Computed values

At the r2SCAN level, CuIn2Se4 [I-4] shows an rms electron velocity at the Fermi level of 2.99 10⁵ m/s, a plasma energy along the a direction of 2.50 eV, a plasma frequency ωp along b of 2.50 eV and a c-axis plasma frequency of 2.41 eV. According to r2SCAN, HfTa3C2 [P3m1] has an rms electron velocity at the Fermi level of 3.12 10⁵ m/s, a plasma energy along the a direction of 3.46 eV, a plasma frequency ωp along b of 3.46 eV and a c-axis plasma frequency of 3.46 eV. According to r2SCAN, ScGa [Pm-3m] has an rms electron velocity at the Fermi level of 5.10 10⁵ m/s, a plasma energy along the a direction of 3.82 eV, a plasma frequency ωp along b of 3.82 eV and a c-axis plasma frequency of 3.82 eV. At the r2SCAN level, VPd [P4/mmm] shows an rms electron velocity at the Fermi level of 3.18 10⁵ m/s, a plasma energy along the a direction of 4.56 eV, a plasma frequency ωp along b of 4.56 eV and a c-axis plasma frequency of 4.49 eV. At the r2SCAN level, KPd2Pb [P63/mmc] shows an rms electron velocity at the Fermi level of 7.22 10⁵ m/s, a plasma energy along the a direction of 5.24 eV, a plasma frequency ωp along b of 5.24 eV and a c-axis plasma frequency of 1.46 eV. At the r2SCAN level, Ni3InSn2 [P6/mmm] shows an rms electron velocity at the Fermi level of 6.32 10⁵ m/s, a plasma energy along the a direction of 3.07 eV, a plasma frequency ωp along b of 3.07 eV and a c-axis plasma frequency of 6.38 eV. At the r2SCAN level, TiMo3 [Immm] shows an rms electron velocity at the Fermi level of 5.86 10⁵ m/s, a plasma energy along the a direction of 6.66 eV, a plasma frequency ωp along b of 6.22 eV and a c-axis plasma frequency of 5.15 eV. According to r2SCAN, Pd4Cu [I4/m] has an rms electron velocity at the Fermi level of 3.51 10⁵ m/s, a plasma energy along the a direction of 4.52 eV, a plasma frequency ωp along b of 4.52 eV and a c-axis plasma frequency of 4.46 eV. According to r2SCAN, Li4Ta3TeO12 [P1] has an rms electron velocity at the Fermi level of 3.18 10⁵ m/s, a plasma energy along the a direction of 1.79 eV, a plasma frequency ωp along b of 1.84 eV and a c-axis plasma frequency of 1.80 eV. At the r2SCAN level, Li2BaSi [Pmmn] shows an rms electron velocity at the Fermi level of 2.63 10⁵ m/s, a plasma energy along the a direction of 0.97 eV, a plasma frequency ωp along b of 0.63 eV and a c-axis plasma frequency of 0.73 eV. At the r2SCAN level, Ca2HgTl [Amm2] shows an rms electron velocity at the Fermi level of 5.56 10⁵ m/s, a plasma energy along the a direction of 2.87 eV, a plasma frequency ωp along b of 5.25 eV and a c-axis plasma frequency of 1.93 eV. At the r2SCAN level, Mg2PtSi [P63/mmc] shows an rms electron velocity at the Fermi level of 8.35 10⁵ m/s, a plasma energy along the a direction of 5.43 eV, a plasma frequency ωp along b of 5.43 eV and a c-axis plasma frequency of 2.55 eV. According to r2SCAN, Sr2CaPd [Pnma] has an rms electron velocity at the Fermi level of 3.47 10⁵ m/s, a plasma energy along the a direction of 2.39 eV, a plasma frequency ωp along b of 1.81 eV and a c-axis plasma frequency of 2.57 eV. At the r2SCAN level, Ti4N [C2/m] shows an rms electron velocity at the Fermi level of 2.81 10⁵ m/s, a plasma energy along the a direction of 2.17 eV, a plasma frequency ωp along b of 3.04 eV and a c-axis plasma frequency of 2.23 eV. At the r2SCAN level, CaRhP [P213] shows an rms electron velocity at the Fermi level of 4.71 10⁵ m/s, a plasma energy along the a direction of 2.48 eV, a plasma frequency ωp along b of 2.48 eV and a c-axis plasma frequency of 2.48 eV. At the r2SCAN level, W3Sn [Pm-3n] shows an rms electron velocity at the Fermi level of 6.08 10⁵ m/s. According to r2SCAN, V2GaN [P63/mmc] has an rms electron velocity at the Fermi level of 2.24 10⁵ m/s, a plasma energy along the a direction of 3.10 eV, a plasma frequency ωp along b of 3.10 eV and a c-axis plasma frequency of 1.94 eV. At the r2SCAN level, W5Si3N [P63/mcm] shows an rms electron velocity at the Fermi level of 3.35 10⁵ m/s, a plasma energy along the a direction of 3.21 eV, a plasma frequency ωp along b of 3.21 eV and a c-axis plasma frequency of 4.41 eV. According to r2SCAN, Cs3Hg6Tl [R-3m] has an rms electron velocity at the Fermi level of 3.25 10⁵ m/s, a plasma energy along the a direction of 1.56 eV, a plasma frequency ωp along b of 1.56 eV and a c-axis plasma frequency of 3.16 eV. At the r2SCAN level, ZnTi4N3 [P63/mmc] shows an rms electron velocity at the Fermi level of 2.82 10⁵ m/s, a plasma energy along the a direction of 3.34 eV, a plasma frequency ωp along b of 3.34 eV and a c-axis plasma frequency of 2.73 eV. At the r2SCAN level, Ti6Al2C [Fm-3m] shows an rms electron velocity at the Fermi level of 1.36 10⁵ m/s, a plasma energy along the a direction of 1.97 eV, a plasma frequency ωp along b of 1.97 eV and a c-axis plasma frequency of 1.97 eV. According to r2SCAN, Pr2W2C3 [C2/m] has an rms electron velocity at the Fermi level of 4.46 10⁵ m/s, a plasma energy along the a direction of 3.04 eV, a plasma frequency ωp along b of 2.88 eV and a c-axis plasma frequency of 2.49 eV. At the r2SCAN level, YHf3N4 [P63/mmc] shows an rms electron velocity at the Fermi level of 6.84 10⁵ m/s, a plasma energy along the a direction of 4.67 eV, a plasma frequency ωp along b of 4.67 eV and a c-axis plasma frequency of 6.37 eV. At the r2SCAN level, WRh2Zn [Fm-3m] shows an rms electron velocity at the Fermi level of 2.66 10⁵ m/s, a plasma energy along the a direction of 3.79 eV, a plasma frequency ωp along b of 3.79 eV and a c-axis plasma frequency of 3.79 eV.